First-principles data

Li2BeGeO4 (Pmn21) by r2SCAN -> volume 9.2 Å³ per atom
TlIBrF (#11) by rev-vdW-DF2 -> formation energy -0.91 eV per atom
Na2AgBi (Cmcm) by PET-OMAD, Reuss's bound at 300 K (on a structure that the potential relaxed and DFT didn't) -> Reuss bulk modulus at 300 K by a learned potential 21 GPa
PtS2Cl6 (#2) by r2SCAN+D4 -> density 3.44 g/cm³, energy above competing phases 49 meV/atom
RaHfN2 (#129) by r2SCAN -> volume 18.8 Å³ per atom
CaCu2Ge2 (#139) by r2SCAN -> width of the hyperbolic range of photon energy 0.00 eV, lightness L* 67, yellowness b* -5, least plasma energy over polarisations 5.47 eV, plasmonic quality −ε1/ε2 at 800 nm 0.82, reflectance at 800 nm 61 %
LiGaH4 (#88) by r2SCAN+rVV10 -> density 2.35 g/cm³, energy above competing phases 42 meV/atom, cohesive energy 2.45 eV/atom
SbSeBr (#62) by r2SCAN+D4 -> frequency of ¹²¹Sb's highest NQR line 81.1 MHz
PtSO4 (C2/c) by r2SCAN -> lattice thermal conductivity in its best direction at 300 K by the Boltzmann equation in r2SCAN 16.26 W/(m K), free path beyond which half of the heat is carried at 300 K by the Boltzmann equation in r2SCAN 74.4 nm, mean lattice thermal conductivity with one isotope of each element at 300 K by the Boltzmann equation in r2SCAN 13.68 W/(m K), share of the heat-carrying phonons' scattering that is by four-phonon collisions at 300 K by the Boltzmann equation in r2SCAN 16 %
LuTeCl (#11) by PBE -> static dielectric constant 9.3
SrBi2O4 (I4/mmm) by HSE06 -> computed band gap 1.44 eV
YIr3GaSi (#187) by r2SCAN -> density 12.76 g/cm³, cohesive energy 6.36 eV/atom, states at Fermi level 0.345 per eV per atom
Ca2Si2I (#166) by r2SCAN+rVV10 -> share of sunlight that a flat surface absorbs 49 %, plasmonic quality −ε1/ε2 at 633 nm 0.07, reflectance at 633 nm 52 %
SrSn2As2 (P-3m1) by r2SCAN+rVV10 -> magnetic moment 0.00 μB per atom
cerium brannerite (CeTi2O6) by the Bethe-Salpeter equation (on r2SCAN's bands) -> binding energy of the lowest singlet exciton by the Bethe-Salpeter equation 0.687 eV, height of the first bright exciton above the lowest singlet 261 meV, total oscillator strength of the first bright exciton 0.50 per nm³, best-polarised oscillator strength of the first bright exciton 1.5 per nm³, height of the lowest singlet exciton above the lowest triplet 136.7 meV
MgCuGe (#62) by r2SCAN+rVV10 -> width of the hyperbolic range of photon energy 0.00 eV, chroma C* 7, lightness L* 73, redness a* 5, yellowness b* -5, least plasma energy over polarisations 4.07 eV
LiSiC2 (#164), gap: HSE06, wavelength: 589, thickness: 500 by r2SCAN with independent particles and HSE06's gap, at long wavelengths -> long-wave refractive index by independent particles 2.30, long-wave birefringence by independent particles 0.231
Cu2ZnSnSe3S (#1) by HSE06 -> computed band gap 1.02 eV; vs observed: Cu2ZnSn(S0.25Se0.75)4 (alloy, kesterite, I-4): optical gap 1.1 eV (film, solar cell absorber, S/(S+Se) ratio by EDS, external quantum efficiency)
ordered Cs0.75Rb0.25O (#5) by r2SCAN+rVV10 -> density 4.64 g/cm³, energy above competing phases 15 meV/atom, cohesive energy 3.02 eV/atom
CaSnS2 (#141) by r2SCAN+rVV10 -> volume 23.7 Å³ per atom
CsHgCl3 (#25) by r2SCAN+rVV10 -> computed band gap 2.33 eV
SmTeBr (#62) by r2SCAN, Reuss's bound at 300 K -> Reuss bulk modulus at 300 K by r2SCAN 55.9 GPa
LiSrLaI6 (#163) by r2SCAN -> volume 42.9 Å³ per atom
Cd2B2O5 (P-1) by r2SCAN -> magnetic moment 0.00 μB per atom
BeTe (F-43m) by HSE06 -> computed least direct gap 4.47 eV, density 5.07 g/cm³, energy above competing phases -500 meV/atom; vs observed: smallest direct gap 4.1 eV (zinc blende, 300 K, optical reflection), density 5.09 g/cm³
Li7Si2 (#166) by r2SCAN -> highest vibration at Γ, without the longitudinal shift 486 cm⁻¹, lowest optical vibration 57 cm⁻¹, root-mean-square frequency of the vibrations 308 cm⁻¹
LiFe2P2 (#139) by PBEsol -> density 4.86 g/cm³, states at Fermi level 0.74 per eV per atom
Mg7H12F2 (#10) by HSE06, of the electrons alone, at long wavelengths -> birefringence 0.038, refractive index 1.819
Sr3PdGa5 (#189), wavelength: 633, thickness: 10 by PBEsol -> least plasma energy over polarisations 4.31 eV, reflectance at 633 nm 57 %, plasmonic quality −ε1/ε2 at 633 nm 0.87, lightness L* 72, redness a* 12, yellowness b* 3
TaS2 (#160) by optB86b-vdW -> formation energy -1.12 eV per atom; vs observed: TaS2 (phase not stated): formation enthalpy -354 kJ/mol (298.15 K)
Tl4BS3Br (R3m) by r2SCAN -> formation energy -0.57 eV per atom
NbO2Br (Cm) by r2SCAN+rVV10 -> density 4.20 g/cm³, cohesive energy 5.68 eV/atom